SrCa3IrO6 (C2) was studied in r2SCAN meta-GGA, where its rms displacement at 298 K (Ir, a) equals 0.055 Å, its rms displacement at 298 K (Ir, b) equals 0.060 Å, its rms displacement at 298 K (Ir, c) equals 0.058 Å, its rms displacement at 298 K (O, a) equals 0.083 Å, its rms displacement at 298 K (O, b) equals 0.094 Å and its rms displacement at 298 K (O, c) equals 0.088 Å.

Within r2SCAN meta-GGA, FeB-type hafnium monosilicide is found to have a rms displacement at 298 K (Hf, a) of 0.057 Å, a rms displacement at 298 K (Hf, b) of 0.057 Å, a rms displacement at 298 K (Hf, c) of 0.054 Å, a rms displacement at 298 K (Si, a) of 0.064 Å, a rms displacement at 298 K (Si, b) of 0.059 Å and a rms displacement at 298 K (Si, c) of 0.063 Å.

calcium aluminum silicon nitride (CaAlSiN3) (P21) was studied in r2SCAN meta-GGA, where its rms displacement at 298 K (Ca, a) equals 0.085 Å, its rms displacement at 298 K (Ca, b) equals 0.072 Å, its rms displacement at 298 K (Ca, c) equals 0.081 Å, its rms displacement at 298 K (Al, a) equals 0.058 Å, its rms displacement at 298 K (Al, b) equals 0.057 Å and its rms displacement at 298 K (Al, c) equals 0.059 Å.

Ba2HOBr (P3m1) was studied in r2SCAN+rVV10, where its rms displacement at 298 K (Ba, c) equals 0.103 Å, its rms displacement at 298 K (Ba, perpendicular to c) equals 0.106 Å, its rms displacement at 298 K (O, c) equals 0.113 Å, its rms displacement at 298 K (O, perpendicular to c) equals 0.122 Å, its rms displacement at 298 K (H, c) equals 0.183 Å and its rms displacement at 298 K (H, perpendicular to c) equals 0.167 Å.

MgNiCo3O8 (R-3m) was studied in r2SCAN+U, where its rms displacement at 298 K (O, c) equals 0.078 Å and its rms displacement at 298 K (O, perpendicular to c) equals 0.073 Å.

SrFeP2O7 (P21/c) was studied in r2SCAN+U, where its rms displacement at 298 K (Sr, a) equals 0.081 Å, its rms displacement at 298 K (Sr, b) equals 0.089 Å, its rms displacement at 298 K (Sr, c) equals 0.097 Å, its rms displacement at 298 K (Fe, a) equals 0.085 Å, its rms displacement at 298 K (Fe, b) equals 0.080 Å and its rms displacement at 298 K (Fe, c) equals 0.097 Å.

Within r2SCAN meta-GGA, LaErO3 (Pnma) is found to have a rms displacement at 298 K (O, a) of 0.094 Å, a rms displacement at 298 K (O, b) of 0.107 Å and a rms displacement at 298 K (O, c) of 0.094 Å.

molybdenum hemicarbide (Mo2C) (Pnnm) was studied in r2SCAN meta-GGA, where its rms displacement at 298 K (Mo, a) equals 0.055 Å, its rms displacement at 298 K (Mo, b) equals 0.057 Å, its rms displacement at 298 K (Mo, c) equals 0.054 Å, its rms displacement at 298 K (C, a) equals 0.067 Å, its rms displacement at 298 K (C, b) equals 0.061 Å and its rms displacement at 298 K (C, c) equals 0.059 Å.

euclase (BeAlSiO4(OH)) was studied in r2SCAN meta-GGA, where its rms displacement at 298 K (H, a) equals 0.148 Å, its rms displacement at 298 K (H, b) equals 0.152 Å, its rms displacement at 298 K (H, c) equals 0.180 Å, its rms displacement at 298 K (Si, a) equals 0.053 Å, its rms displacement at 298 K (Si, b) equals 0.053 Å and its rms displacement at 298 K (Si, c) equals 0.052 Å.

ZnRuSbO6 (P42nm) was studied in r2SCAN meta-GGA, where its rms displacement at 298 K (Zn, c) equals 0.061 Å, its rms displacement at 298 K (Zn, perpendicular to c) equals 0.080 Å, its rms displacement at 298 K (Ru, c) equals 0.048 Å, its rms displacement at 298 K (Ru, perpendicular to c) equals 0.054 Å, its rms displacement at 298 K (Sb, c) equals 0.050 Å and its rms displacement at 298 K (Sb, perpendicular to c) equals 0.056 Å.

Within r2SCAN meta-GGA, K2ZnO2 (Ibam) is found to have a rms displacement at 298 K (O, a) of 0.131 Å, a rms displacement at 298 K (O, b) of 0.120 Å and a rms displacement at 298 K (O, c) of 0.125 Å.

Ca4HoO(BO3)3 (Cm) was studied in r2SCAN meta-GGA, where its rms displacement at 298 K (B, a) equals 0.081 Å, its rms displacement at 298 K (B, b) equals 0.084 Å, its rms displacement at 298 K (B, c) equals 0.082 Å, its rms displacement at 298 K (O, a) equals 0.104 Å, its rms displacement at 298 K (O, b) equals 0.115 Å and its rms displacement at 298 K (O, c) equals 0.104 Å.

Within r2SCAN meta-GGA, Ba11In6O3 (I4/mcm) is found to have a rms displacement at 298 K (Ba, c) of 0.137 Å, a rms displacement at 298 K (Ba, perpendicular to c) of 0.136 Å, a rms displacement at 298 K (In, c) of 0.143 Å, a rms displacement at 298 K (In, perpendicular to c) of 0.125 Å, a rms displacement at 298 K (O, c) of 0.139 Å and a rms displacement at 298 K (O, perpendicular to c) of 0.120 Å.

Within r2SCAN meta-GGA, Y4N2Te2S (C2/m) is found to have a rms displacement at 298 K (Te, a) of 0.085 Å, a rms displacement at 298 K (Te, b) of 0.083 Å, a rms displacement at 298 K (Te, c) of 0.091 Å, a rms displacement at 298 K (S, a) of 0.093 Å, a rms displacement at 298 K (S, b) of 0.078 Å and a rms displacement at 298 K (S, c) of 0.081 Å.

Ba2CaPd3O6 (Fmmm) was studied in r2SCAN meta-GGA, where its rms displacement at 298 K (Pd, a) equals 0.079 Å, its rms displacement at 298 K (Pd, b) equals 0.098 Å, its rms displacement at 298 K (Pd, c) equals 0.079 Å, its rms displacement at 298 K (O, a) equals 0.100 Å, its rms displacement at 298 K (O, b) equals 0.108 Å and its rms displacement at 298 K (O, c) equals 0.101 Å.

LaAlSi2 (P-3m1) was studied in r2SCAN meta-GGA, where its rms displacement at 298 K (La, c) equals 0.074 Å, its rms displacement at 298 K (La, perpendicular to c) equals 0.080 Å, its rms displacement at 298 K (Al, c) equals 0.089 Å, its rms displacement at 298 K (Al, perpendicular to c) equals 0.088 Å, its rms displacement at 298 K (Si, c) equals 0.087 Å and its rms displacement at 298 K (Si, perpendicular to c) equals 0.085 Å.

Ba2CoSi2O7 (P-421m) was studied in r2SCAN+U, where its rms displacement at 298 K (Ba, c) equals 0.086 Å, its rms displacement at 298 K (Ba, perpendicular to c) equals 0.088 Å, its rms displacement at 298 K (Co, c) equals 0.091 Å, its rms displacement at 298 K (Co, perpendicular to c) equals 0.077 Å, its rms displacement at 298 K (Si, c) equals 0.071 Å and its rms displacement at 298 K (Si, perpendicular to c) equals 0.074 Å.

Ba2Ag2NpS5 (C2/m) was studied in r2SCAN+rVV10, where its rms displacement at 298 K (Ag, a) equals 0.124 Å, its rms displacement at 298 K (Ag, b) equals 0.130 Å, its rms displacement at 298 K (Ag, c) equals 0.119 Å, its rms displacement at 298 K (Ba, a) equals 0.105 Å, its rms displacement at 298 K (Ba, b) equals 0.093 Å and its rms displacement at 298 K (Ba, c) equals 0.123 Å.

ZnIn2SnSb4 (I-42m) was studied in r2SCAN+rVV10, where its rms displacement at 298 K (Sb, c) equals 0.113 Å and its rms displacement at 298 K (Sb, perpendicular to c) equals 0.113 Å.

Within r2SCAN meta-GGA, Y2FeC4 (Ibam) is found to have a rms displacement at 298 K (Y, a) of 0.070 Å, a rms displacement at 298 K (Y, b) of 0.073 Å, a rms displacement at 298 K (Y, c) of 0.063 Å, a rms displacement at 298 K (Fe, a) of 0.057 Å, a rms displacement at 298 K (Fe, b) of 0.082 Å and a rms displacement at 298 K (Fe, c) of 0.060 Å.

magnesium germanium nitride (MgGeN2) (I-42d) was studied in r2SCAN meta-GGA, where its rms displacement at 298 K (Mg, c) equals 0.077 Å, its rms displacement at 298 K (Mg, perpendicular to c) equals 0.067 Å, its rms displacement at 298 K (Ge, c) equals 0.057 Å, its rms displacement at 298 K (Ge, perpendicular to c) equals 0.055 Å, its rms displacement at 298 K (N, c) equals 0.070 Å and its rms displacement at 298 K (N, perpendicular to c) equals 0.064 Å.

Within r2SCAN meta-GGA, Sr2BiVO6 (Cmc21) is found to have a rms displacement at 298 K (V, a) of 0.092 Å, a rms displacement at 298 K (V, b) of 0.091 Å, a rms displacement at 298 K (V, c) of 0.082 Å, a rms displacement at 298 K (O, a) of 0.116 Å, a rms displacement at 298 K (O, b) of 0.121 Å and a rms displacement at 298 K (O, c) of 0.106 Å.

SrLaON (R3m) was studied in r2SCAN meta-GGA, where its rms displacement at 298 K (Sr, c) equals 0.078 Å, its rms displacement at 298 K (Sr, perpendicular to c) equals 0.085 Å, its rms displacement at 298 K (La, c) equals 0.076 Å, its rms displacement at 298 K (La, perpendicular to c) equals 0.072 Å, its rms displacement at 298 K (O, c) equals 0.095 Å and its rms displacement at 298 K (O, perpendicular to c) equals 0.102 Å.

LiV(PO4)F (P-1) was studied in r2SCAN+U, where its rms displacement at 298 K (F, a) equals 0.092 Å, its rms displacement at 298 K (F, b) equals 0.092 Å and its rms displacement at 298 K (F, c) equals 0.074 Å.

Sr2Ca3Sb4 (P21/c) was studied in r2SCAN+rVV10, where its rms displacement at 298 K (Sr, a) equals 0.128 Å, its rms displacement at 298 K (Sr, b) equals 0.120 Å, its rms displacement at 298 K (Sr, c) equals 0.113 Å, its rms displacement at 298 K (Ca, a) equals 0.112 Å, its rms displacement at 298 K (Ca, b) equals 0.107 Å and its rms displacement at 298 K (Ca, c) equals 0.115 Å.

Within r2SCAN+rVV10, Bi2MnTe4 (R-3m) is found to have a rms displacement at 298 K (Bi, c) of 0.132 Å, a rms displacement at 298 K (Bi, perpendicular to c) of 0.111 Å, a rms displacement at 298 K (Mn, c) of 0.133 Å, a rms displacement at 298 K (Mn, perpendicular to c) of 0.114 Å, a rms displacement at 298 K (Te, c) of 0.118 Å and a rms displacement at 298 K (Te, perpendicular to c) of 0.105 Å.

C4H4BrCsN2O3 (P21/c) was studied in r2SCAN+rVV10, where its rms displacement at 298 K (O, a) equals 0.154 Å, its rms displacement at 298 K (O, b) equals 0.160 Å, its rms displacement at 298 K (O, c) equals 0.176 Å, its rms displacement at 298 K (N, a) equals 0.135 Å, its rms displacement at 298 K (N, b) equals 0.147 Å and its rms displacement at 298 K (N, c) equals 0.148 Å.

Mn2Si(P2O7)2 (C2/c) was studied in r2SCAN+U, where its rms displacement at 298 K (P, a) equals 0.075 Å, its rms displacement at 298 K (P, b) equals 0.082 Å, its rms displacement at 298 K (P, c) equals 0.075 Å, its rms displacement at 298 K (O, a) equals 0.101 Å, its rms displacement at 298 K (O, b) equals 0.109 Å and its rms displacement at 298 K (O, c) equals 0.105 Å.

SrCaMgP2 (Cmc21) was studied in r2SCAN+rVV10, where its rms displacement at 298 K (Sr, a) equals 0.095 Å, its rms displacement at 298 K (Sr, b) equals 0.093 Å, its rms displacement at 298 K (Sr, c) equals 0.130 Å, its rms displacement at 298 K (Ca, a) equals 0.092 Å, its rms displacement at 298 K (Ca, b) equals 0.108 Å and its rms displacement at 298 K (Ca, c) equals 0.087 Å.

Within r2SCAN+U, WO2 (P42/mnm) is found to have a rms displacement at 298 K (W, c) of 0.046 Å, a rms displacement at 298 K (W, perpendicular to c) of 0.054 Å, a rms displacement at 298 K (O, c) of 0.063 Å and a rms displacement at 298 K (O, perpendicular to c) of 0.073 Å.

Within r2SCAN meta-GGA, K3B6O10Cl (R3m) is found to have a rms displacement at 298 K (Cl, c) of 0.169 Å and a rms displacement at 298 K (Cl, perpendicular to c) of 0.154 Å.

Within r2SCAN+U, Mn2HfWO8 (Cmmm) is found to have a rms displacement at 298 K (W, a) of 0.061 Å, a rms displacement at 298 K (W, b) of 0.067 Å, a rms displacement at 298 K (W, c) of 0.049 Å, a rms displacement at 298 K (O, a) of 0.079 Å, a rms displacement at 298 K (O, b) of 0.087 Å and a rms displacement at 298 K (O, c) of 0.068 Å.